Calculated properties

Within r2SCAN+rVV10, SrY2Te4 (space group P2/m) is found to have a volume of 36.4 Å³/atom.

a (10-10)-oriented BeLiP surface (space group #186) was studied in r2SCAN+rVV10, where its surface energy equals 1.06 J/m2.

Within r2SCAN, a (11-4)-oriented Ga2MoSnTa8 surface (space group #15) is found to have a surface energy of 2.18 J/m2.

Within r2SCAN+U, O6UW (space group #4) is found to have an electronic permittivity of 5.09, a lowest optical vibration of 59 cm⁻¹, a highest vibration at Γ, with the longitudinal shift of 1003 cm⁻¹, a largest principal refractive index of 2.31 and a largest principal Born charge of W of 9.67 e.

AsNaS4Sr2Y2 (space group #12) (carriers: holes) was studied in HSE06, where its hole mass in HSE06, in the lightest direction equals 0.29 mₑ, its hole mass in HSE06, in the heaviest direction equals 2.39 mₑ, its assured density-of-states mass of the holes in HSE06 equals 0.93 mₑ, its complexity factor of the holes in HSE06 equals 1.6, its assured complexity factor of the holes in HSE06 equals 1.6 and its least vertical distance from the holes' band to the next, near its edge, in HSE06 equals 0.88 eV.

AlF5Fe (space group #71) was studied in r2SCAN+U, where its computed least direct gap equals 3.80 eV.

Within r2SCAN+rVV10, Rb3LiAg2Si3Te9 (space group P213) (temperature: 300) is found to have a lattice thermal conductivity along c at 300 K by the Boltzmann equation in r2SCAN of 0.17 W/(m K).

C4RuSc3 (space group #71) was studied in r2SCAN, where its computed band gap equals 0.00 eV.

Mg6O8Ti (space group #225) was studied in HSE06, where its computed least direct gap equals 5.51 eV.

The (100) surface of LaOSe (space group Cmce) was studied in r2SCAN, where its surface energy equals 0.54 J/m2.

Within r2SCAN, GaO9V3 (space group #15) is found to have a bulk modulus of 44 GPa.

YIrH6 (space group R-3m) was studied in r2SCAN, where its density equals 7.13 g/cm³, its energy above competing phases equals -43 meV/atom and its cohesive energy equals 3.68 eV/atom.

yttrium oxide iodide (space group #62) was studied in r2SCAN+rVV10, where its formation energy equals -2.92 eV/atom.

AsBi4Si23W12 (space group #139) was studied in r2SCAN, where its net magnetic moment equals 0.00 μB/atom.

Within r2SCAN+rVV10, In3S3Se (space group #160) is found to have a formation energy of -0.69 eV/atom.

Within HSE06, N2O5Ti4 (space group #2) (temperature: 300) is found to have a lattice thermal conductivity along c at 300 K by the Boltzmann equation in HSE06 of 3.10 W/(m K).